DFT results

Task: estimate the LC-ωPBE-D3(BJ)/SMD//B3LYP-D4 result for the aqueous-phase reaction of OH⁻/N(CH3)4⁺ with the low-k OSG model cluster Si(OSiH3)2(OH)–CH3 that breaks the Si–C bond (1 M pre-complexed etchant, +3 explicit H2O, associative route) (remark: this method missed its lab check; B3LYP-D4 and ωB97M-V disagree, so the saddle may be misplaced).
Answer: overall free-energy barrier ΔG‡ (25 °C, largest climb from the reactants or any earlier minimum) 154.1 kJ mol⁻¹ and log10 of the reaction rate per bond in 1/s from the Eyring equation at 25 °C with the preassociated etchant complex at 1 M -14.2

Task: estimate the RPBE//rev-vdW-DF2 result for the reaction Al(CH3CH(CH2)CH3)3(g) + 3 Cu(P(CH3)3)Cp(g) → Cu3Al(s) + 3 CpH(g) + 3 CH3C(CH2)CH3(g) + 3 P(CH3)3(g) (remark: this method missed its lab check, putting depositions too far uphill).
Answer: ΔE_elec of reaction -0.48 eV, reaction free energy ΔG(T = 200 °C, p_i = 1 bar for each gas) -4.26 eV, reaction free energy ΔG(T = 300 °C, p_i = 1 bar for each gas) -4.97 eV and reaction free energy ΔG(T = 400 °C, p_i = 1 bar for each gas) -5.66 eV

Q: What does r2SCAN meta-GGA give for silver at the coincidence-lattice interface between Ru(0001) and the Ta-terminated (0001) face of WC-type TaN (Γ = 1/1.01 atoms/nm², 16:13 interface supercell, twisted by 13.9°, TaN lattice strained 2.2% and 2.2%) (remark: not checked against measurements; an idealized interface, with no sites tried inside the TaN)?
A: The segregation energy at the preferred site with respect to the substitutional position in bulk Ru (negative = exothermic) is -0.67 eV.

Q: What does ωB97M-V//ωB97X-D3(BJ) give for the gas-phase conversion of InF3 to In(CH3CH2O)F2 via protonolysis by CH3CH2OH with release of HF?
A: The Δ_rH(298 K) is 18.0 kJ mol⁻¹, the molar Gibbs energy change on reaction at 100 °C and a pressure of 1 bar is 22.7 kJ mol⁻¹, the molar Gibbs energy change on reaction at 200 °C and a pressure of 1 bar is 24.6 kJ mol⁻¹, the molar Gibbs energy change on reaction at 300 °C and a pressure of 1 bar is 26.5 kJ mol⁻¹ and the molar Gibbs energy change on reaction at 400 °C and a pressure of 1 bar is 28.4 kJ mol⁻¹.

Task: estimate the ωB97X-D3(BJ) result for gaseous NbCl4(NHtBu)⁺ (doublet, cation of: (tert-butylamido)tetrachloroniobium) (remark: the ion is at best metastable).
Answer: Hirshfeld charge of the niobium atom 0.80 e, minimum Hirshfeld charge on a single Cl atom -0.09 e, maximum Hirshfeld partial charge among the Cl atoms -0.02 e, q_Hirshfeld(NHC(CH3)3) 0.41 e, unpaired spin population on niobium from Hirshfeld analysis -0.02 and lowest Hirshfeld spin population (N_α − N_β) on one Cl atom -0.01

Task: estimate the transition-state theory on r2SCAN+rVV10 result for Zr₁ on the siloxane-bridged α-quartz SiO2(0001) surface (remark: this method missed its lab check on barriers; the search for paths was incomplete).
Answer: jump rate per path in the next-easiest direction after the easiest at 25 °C 7.2e+09 s⁻¹, jump rate per path in the next-easiest direction after the easiest at 100 °C 2.4e+10 s⁻¹ and jump rate per path in the next-easiest direction after the easiest at 250 °C 9.6e+10 s⁻¹

Q: What does optB88-vdW//rev-vdW-DF2 give for the dissociation step Ru(CO)5(ad) → Ru(CO)4(ad) + CO(ad) on Ru(0001) precovered with 3.8 × 10¹⁴ CO/cm² (surface cell area 1.59 nm²) (remark: the same calculation in rev-vdW-DF2 missed its lab check on clean surfaces' barriers; a ligand is bound by another atom than usual; it may split as it lands; the saddle is mainly another motion than the bond's breaking; the top lies below the separated reactants or products)?
A: The activation barrier relative to the adsorbed reactant is -0.10 eV.

Q: What does r2SCAN+rVV10 give for planar-constrained hexagonal h-AlN with 16.7% of the cations replaced by Ca and 16.7% by Si (in-plane lattice fixed to that of wurtzite (0001) at +2% biaxial strain, one Al32Ca8Si8N48 special quasirandom structure)?
A: The V per cation is 20.57 Å³, the axial ratio c/a is 1.391 and the average biaxial film stress σ_f (compressive negative) is -14.8 GPa.